Calculated properties

[PBEsol ΔSCF on r2SCAN+rVV10 geometries] bare MgO(100), Cl atom (bonded to Si, and to Mg of the surface) of intact adsorbed SiMe3Cl, coverage 0.71 per nm² (remark: not checked against measurements; at best metastable, as a reacted form is lower): ΔE_B(Cl 2p3/2) vs. Si-bound Cl in SiMe3Cl(g) = -0.51 eV
[PBEsol ΔSCF on r2SCAN+rVV10 geometries] clean amorphous Al₂O₃, Cl atom (bonded to Hf; Cl-Hf 2.35 Å) of intact adsorbed HfCl4, at a coverage of 0.90/nm² (remark: not checked against measurements; one small patch, and a learned potential made the glass; at best metastable, as a reacted form is lower): E_B(Cl 2p3/2) − E_B(Cl 2p3/2, Cl bonded to Hf in HfCl₄ gas) = -2.01 eV
[PBEsol ΔSCF on r2SCAN+rVV10 geometries] clean Co(0001), Cl atom (in Cl2MoO; bonded to Mo) of the adsorbed product of the step MoO2Cl2 → MoOCl2* + O*, at a coverage of 1.19/nm² (remark: not checked against measurements; the product may have lower forms): BE(Cl 2p3/2) + Φ(adsorbate-free surface) − BE(Cl 2p3/2, Cl bonded to Mo in MoO₂Cl₂ gas) = -3.20 eV
[r2SCAN ΔSCF on r2SCAN+rVV10 geometries] pristine p(2×2)-reconstructed Si(100) with buckled dimers, Cl atom (bonded to Al, and to Si of the surface) of intact adsorbed AlMe2Cl, at a coverage of 0.85/nm² (remark: not checked against measurements; partly dissociated, with a bond stretched by over 18%; at best metastable, as a reacted form is lower): core-level Cl 2p3/2 binding-energy shift (relative to Cl bonded to Al in gaseous AlMe2Cl) = -0.75 eV, initial-state part of the Cl 2p3/2 shift (relative to Cl bonded to Al in gaseous AlMe2Cl) = 1.66 eV, final-state (screening) part of the Cl 2p3/2 shift (relative to Cl bonded to Al in gaseous AlMe2Cl) = -2.41 eV
[RPBE ΔSCF on r2SCAN+rVV10 geometries] clean TiN(100) surface, Cl atom (bonded to Hf, and to Ti of the surface; one of 4 alike) of intact adsorbed HfCl4, at a coverage of 0.86/nm² (remark: not checked against measurements): BE(Cl 2p3/2) + Φ(adsorbate-free surface) − BE(Cl 2p3/2, Cl bonded to Hf in HfCl₄ gas) = -3.79 eV
[r2SCAN ΔSCF on r2SCAN+rVV10 geometries] pristine p(2×2)-reconstructed Ge(100) with buckled dimers, Cl atom (in Cl3Hf; bonded to Hf; Cl-Hf 2.30 Å) of the adsorbed product of the step HfCl4 → HfCl3* + Cl*, at a coverage of 0.78/nm² (remark: not checked against measurements; the product may have lower forms; less sure, as electrons probably drifted into a level that the hole pulls down): E_B(Cl 2p3/2) − E_B(Cl 2p3/2, Cl bonded to Hf in HfCl₄ gas) = -1.81 eV, final-state contribution to the Cl 2p3/2 core-level shift relative to Cl bonded to Hf in gas-phase HfCl₄ = -1.94 eV
[PBEsol ΔSCF on r2SCAN+rVV10 geometries] clean amorphous InGaZnO₄, Cl atom (bonded to Si; Cl-Si 2.19 Å) of intact adsorbed Si2Cl6, at a coverage of 0.86/nm² (remark: not checked against measurements; one small patch, and a learned potential made the glass; at best metastable, as a reacted form is lower): E_B(Cl 2p3/2) − E_B(Cl 2p3/2, Cl bonded to Si in Si₂Cl₆ gas) = -1.96 eV
[HSE06 ΔSCF on r2SCAN+rVV10 geometries] amorphous HfO₂ surface with OH at an areal density of 6.7 nm⁻², Cl atom (bonded to Ti, and to Hf of the surface) of intact adsorbed TiCl4, at a coverage of 0.84/nm² (remark: not checked against measurements; one small patch, and a learned potential made the glass; a bond of the surface opens): E_B(Cl 2p3/2) − E_B(Cl 2p3/2, Cl bonded to Ti in TiCl₄ gas) = -2.83 eV
[r2SCAN ΔSCF on r2SCAN+rVV10 geometries] pristine NiSi(010) in the Pnma setting with b as the smallest lattice parameter, Cl atom (in CH3AlCl; bonded to Al, and to Ni of the surface) of reacted AlMe2Cl (split into CH3AlCl (on Ni and Si) and CH3 (on Si)), at a coverage of 0.89/nm² (remark: not checked against measurements; the thin slab distorts; the surface is metastable, as it has a lower form; other products may be lower): core-level Cl 2p3/2 binding-energy shift (relative to Cl bonded to Al in gaseous AlMe2Cl, after adding the adsorbate-free surface's work function) = -1.80 eV, initial-state part of the Cl 2p3/2 shift (relative to Cl bonded to Al in gaseous AlMe2Cl, after adding the adsorbate-free surface's work function) = 0.85 eV, final-state (screening) part of the Cl 2p3/2 shift (relative to Cl bonded to Al in gaseous AlMe2Cl, after adding the adsorbate-free surface's work function) = -2.65 eV
[RPBE ΔSCF on r2SCAN+rVV10 geometries] bare RuAl(110), Cl atom (in Cl3OW; bonded to W) of reacted WOCl4 (split into Cl3OW (on Al and Ru) and Cl (on Al and Ru)), coverage 1.00 per nm² (remark: not checked against measurements; other products may be lower): BE(Cl 2p3/2) + Φ(adsorbate-free surface) − BE(Cl 2p3/2, Cl bonded to W in WOCl₄ gas) = -2.70 eV
[r2SCAN ΔSCF on r2SCAN+rVV10 geometries] Ir(111) with one fcc-bound O atom per four top-layer Ir atoms (2×2 periodicity), Cl atom (in ClGe; bonded to Ge) of reacted GeCl4 (split into ClGe (on Ir) and 3 × Cl (on Ir)), at a coverage of 0.98/nm² (remark: not checked against measurements; other products may be lower): BE(Cl 2p3/2) + Φ(adsorbate-free surface) − BE(Cl 2p3/2, Cl bonded to Ge in GeCl₄ gas) = -2.56 eV, ΔBE_initial(Cl 2p3/2) vs. Cl bonded to Ge in GeCl₄(g), with Φ of the adsorbate-free surface added = 0.04 eV, final-state contribution to the Cl 2p3/2 core-level shift relative to Cl bonded to Ge in gas-phase GeCl₄, with the work function of the adsorbate-free surface added = -2.60 eV
[PBEsol ΔSCF on r2SCAN+rVV10 geometries] (2×2)-O_hcp/Ru(0001) at θ_O = 0.25, Cl atom (bonded to Ti, and to 3 Ru of the surface) of intact adsorbed TiCl4, at a coverage of 0.99/nm² (remark: not checked against measurements; partly dissociated, with a bond stretched by over 18%; at best metastable, as a reacted form is lower; a bond of the surface opens): BE(Cl 2p3/2) + Φ(adsorbate-free surface) − BE(Cl 2p3/2, Cl bonded to Ti in TiCl₄ gas) = -1.76 eV
[r2SCAN ΔSCF on r2SCAN+rVV10 geometries] hydroxylated (1̄11) surface of monoclinic ZrO₂ with 4.5 bridging OH groups per nm², Cl atom (bonded to Hf, and to Zr of the surface; one of 2 alike) of intact adsorbed HfCl4, at a coverage of 0.75/nm² (remark: not checked against measurements; a bond of the surface opens): E_B(Cl 2p3/2) − E_B(Cl 2p3/2, Cl bonded to Hf in HfCl₄ gas) = -2.59 eV, initial-state component of the Cl 2p3/2 binding energy shift with respect to Cl bound to Hf in gaseous HfCl₄ = -1.29 eV, final-state contribution to the Cl 2p3/2 core-level shift relative to Cl bonded to Hf in gas-phase HfCl₄ = -1.30 eV
[PBEsol ΔSCF on r2SCAN+rVV10 geometries] NH₂/NH-terminated β-Si₃N₄(0001) with 6.0 NH₂ nm⁻² and 6.0 NH nm⁻², Cl atom (bonded to Nb; accepting 2 H bonds from N; one of 5 alike) of intact adsorbed NbCl5, at a coverage of 0.67/nm² (remark: not checked against measurements; less sure, as electrons probably drifted into a level that the hole pulls down): shift in chlorine 2p3/2 binding energy from that of chlorine bonded to niobium at a distance of 2.32 Å in NbCl₅ vapour = -2.46 eV
[r2SCAN ΔSCF on r2SCAN+rVV10 geometries] (111)-oriented CoSi₂ with a bare surface ending in the atomic planes Si, Co, Si, Cl atom (in Cl3Hf; bonded to Hf, and to Si of the surface; one of 2 alike) of reacted HfCl4 (split into Cl3Hf (on Co and Si) and Cl (on Co and Si)), at a coverage of 0.91/nm² (remark: not checked against measurements; other products may be lower): BE(Cl 2p3/2) + Φ(adsorbate-free surface) − BE(Cl 2p3/2, Cl bonded to Hf in HfCl₄ gas) = -2.06 eV, ΔBE_initial(Cl 2p3/2) vs. Cl bonded to Hf in HfCl₄(g), with Φ of the adsorbate-free surface added = 0.69 eV, final-state contribution to the Cl 2p3/2 core-level shift relative to Cl bonded to Hf in gas-phase HfCl₄, with the work function of the adsorbate-free surface added = -2.75 eV
[r2SCAN ΔSCF on r2SCAN+rVV10 geometries] clean NiAl(110) surface, Cl atom (bonded to Ni and 2 Al of the surface; one of 2 alike) of reacted Cl2 (split into 2 × Cl (on Al and Ni)), at a coverage of 1.08/nm² (remark: not checked against measurements; other products may be lower): change in Cl 2p3/2 binding energy from that of Cl bonded to Cl in Cl₂ vapour, after adding the surface's pre-adsorption work function = -4.34 eV, chlorine 2p3/2 binding energy shift excluding final-state relaxation (measured from Cl bonded to one neighbouring Cl in Cl₂ vapour, aligned to the vacuum level by adding the adsorbate-free work function) = -0.68 eV, final-state contribution ΔE_final to the Cl 2p3/2 BE shift from Cl bonded to a neighboring Cl in gaseous Cl₂ (vacuum-referenced by adding the adsorbate-free surface's work function) = -3.66 eV
[r2SCAN ΔSCF on r2SCAN+rVV10 geometries] bare Si0.5Ge0.5(100), with buckled dimers (p(2×2)), Cl atom (bonded to Si of the surface) of reacted MoO2Cl2 (split into ClMoO2 (on Ge and Si) and Cl (on Si)), coverage 0.82 per nm² (remark: not checked against measurements; one random arrangement of the alloy; other products may be lower): E_B(Cl 2p3/2) − E_B(Cl 2p3/2, Cl bonded to Mo in MoO₂Cl₂ gas) = -2.96 eV, initial-state component of the Cl 2p3/2 binding energy shift with respect to Cl bound to Mo in gaseous MoO₂Cl₂ = -1.12 eV, final-state contribution to the Cl 2p3/2 core-level shift relative to Cl bonded to Mo in gas-phase MoO₂Cl₂ = -1.84 eV
[PBEsol ΔSCF on r2SCAN+rVV10 geometries] bare Rh(111), Cl atom (bonded to Si, and to Rh of the surface) of intact adsorbed SiCl2, coverage 1.01 per nm² (remark: not checked against measurements; at best metastable, as a reacted form is lower): BE(Cl 2p3/2) + Φ(adsorbate-free surface) − BE(Cl 2p3/2, Cl bonded to Si in SiCl₂ gas) = -2.11 eV
[r2SCAN ΔSCF on r2SCAN+rVV10 geometries] clean Mo(110), Cl atom (in Cl3Hf; bonded to Hf, and to Mo of the surface; one of 2 alike) of the adsorbed product of the step HfCl4 → HfCl3* + Cl*, at a coverage of 0.89/nm² (remark: not checked against measurements; the product may have lower forms): BE(Cl 2p3/2) + Φ(adsorbate-free surface) − BE(Cl 2p3/2, Cl bonded to Hf in HfCl₄ gas) = -2.30 eV, ΔBE_initial(Cl 2p3/2) vs. Cl bonded to Hf in HfCl₄(g), with Φ of the adsorbate-free surface added = 0.32 eV, final-state contribution to the Cl 2p3/2 core-level shift relative to Cl bonded to Hf in gas-phase HfCl₄, with the work function of the adsorbate-free surface added = -2.62 eV
[PBEsol ΔSCF on r2SCAN+rVV10 geometries] TiO₂(101) (anatase, clean surface), Cl atom (in Cl2Hf; bonded to Hf) of the adsorbed product of the step HfCl3* → HfCl2* + Cl* (earlier: HfCl4 dissociates at its bond to Cl), at a coverage of 0.86/nm² (remark: not checked against measurements; the product may have lower forms): E_B(Cl 2p3/2) − E_B(Cl 2p3/2, Cl bonded to Hf in HfCl₄ gas) = -2.18 eV
[PBEsol ΔSCF on r2SCAN+rVV10 geometries] clean Cu(111), Cl atom (bonded to Ga) of intact adsorbed GaCl, at a coverage of 1.14/nm² (remark: not checked against measurements): BE(Cl 2p3/2) + Φ(adsorbate-free surface) − BE(Cl 2p3/2, Cl bonded to Ga in GaCl gas) = -1.55 eV
[PBEsol ΔSCF on r2SCAN+rVV10 geometries] dehydrated amorphous SiO₂ surface exposing strained silicon atoms and bearing 1.4 free OH groups per square nanometer, Cl atom (in Cl5Ta; bonded to Ta; Cl-Ta 2.26 Å) of reacted TaCl5 (inserted into a surface Si-O bond), at a coverage of 0.69/nm² (remark: not checked against measurements; one small patch, and a learned potential made the glass; the surface is metastable, as it has a lower form; other products may be lower): ΔBE(Cl 2p3/2) relative to the site-averaged value for Cl bonded to Ta in gas-phase TaCl₅ = -0.73 eV
[RPBE ΔSCF on r2SCAN+rVV10 geometries] clean C54 TiSi₂(001) surface, Cl atom (bonded to H, and to Ti of the surface) of intact adsorbed HCl, at a coverage of 0.64/nm² (remark: not checked against measurements; the thin slab distorts; the surface is metastable, as it has a lower form; at best metastable, as a reacted form is lower): BE(Cl 2p3/2) + Φ(adsorbate-free surface) − BE(Cl 2p3/2, Cl bonded to H in HCl gas) = -2.69 eV